## perovskite SrTiO3, (111) film clamped to the lattice of CaRuO3, space group P-1
r2SCAN+rVV10 results
remark: not checked against measurements
average Sr bond length: 2.704 Å
shortest Sr bond length: 2.579 Å
ECoN(Sr): 11.4
maximum strontium offset with respect to its site in the ideal structure: 0.01 Å
average Ti bond length: 1.936 Å
shortest Ti bond length: 1.932 Å

## Br in place of one Al atom 4.2 Å below the Al/Ru-terminated RuAl(110) surface
rev-vdW-DF2 results
height h of Br above the top atoms of the bare surface: -4.21 Å
distance of Br from the ideal lattice position: 0.00 Å
closest bromine–ruthenium contact distance: 2.56 Å
closest bromine–aluminum contact distance: 3.09 Å
Bader charge on Br: -0.24 e
largest atomic displacement in the host lattice: 0.12 Å

## the (11-26) twin boundary in WC-type MoP
r²SCAN results
remark: not checked against measurements
specific grain boundary energy: 1.972 J m⁻²
excess volume per unit area: 0.39 Å

## clean Mo(110), reaction MoOCl4 → MoOCl3* + Cl* at a full inhibitor layer of acetic acid (bound by AcOH → C2H3O* + O* + ½ H2; 3.9 per nm²), less one molecule per cell,, A = 1.54 nm² per cell
optB88-vdW//r2SCAN+rVV10 results
remark: not checked against measurements; from a constrained structure, not a true saddle
ETS relative to the separated reactants: -3.13 eV
barrier height measured from the adsorbed state: 0.07 eV

## one excess H2O in molecular or dissociated (2 OH) form in a-InGaZnO (In/Ga/Zn = 4/2/3), at a site beside a void where it rests at charge 0 as two hydroxyls, with O bonded to In at 2.21 Å, In at 2.24 Å, Zn at 2.44 Å, and O bonded to In at 2.17 Å, In at 2.21 Å, Fermi level at the conduction band minimum, against water vapour
DD-PBE0 results
remark: a learned potential made the glass; not checked against measurements, and a related check on crystals missed; without dispersion; one site in one model
E_form, charge state 0: -1.03 eV

## bare Ir(111), intact adsorbed EtOH, coverage 0.98 per nm²
r2SCAN on r2SCAN+rVV10 geometries results
Φ (with adsorbate): 4.58 eV

## clean Ru(0001), 1,3-dimethylimidazol-2-ylidene adsorbed, 1.01 nm² slab cell, gas phase at 10 Pa
transition-state theory on r2SCAN+rVV10 results
log10 of the fractional coverage of physisorbed or chemisorbed intact molecules in equilibrium with the gas at 250 °C, not counting reactions: 0.0

## splitting of chemisorbed CH3CHCH2N(CH3)CH3 into adsorbed CH3N(CH3)CH2CHCH2 and a hydrogen adatom on Al-terminated θ-CuAl2(001)
harmonic transition-state theory on optB88-vdW//rev-vdW-DF2 results
remark: the same calculation in rev-vdW-DF2 missed its lab check on barriers
decadic logarithm of the forward rate coefficient in s⁻¹ at 200 °C: -1.3
decadic logarithm of the forward rate coefficient in s⁻¹ at 300 °C: 1.2
decadic logarithm of the forward rate coefficient in s⁻¹ at 400 °C: 3.0
log10 of the reverse rate constant in s⁻¹ at 300 °C, per site at unit coverages: 3.5